Simulation summary

Within r2SCAN+rVV10, CdSe4Th5 [No. 87] is found to have a density of 9.73 g/cm³, a cohesive energy of 5.76 eV/atom and a states at Fermi level of 0.76 per eV per atom.

Within r2SCAN+U, Ti2Ge2O5 [P-4m2] is found to have a density of 4.53 g/cm³, an energy above competing phases of 47 meV/atom and a states at Fermi level of 0.01 per eV per atom.